## Rb2PdAuO4 [Amm2]
DFT-r2SCAN results
ΔE_f: -0.91 eV/atom

## FeNi intermetallic [P-6m2, No. 187]
DFT-r2SCAN results
ΔE_f: 0.02 eV/atom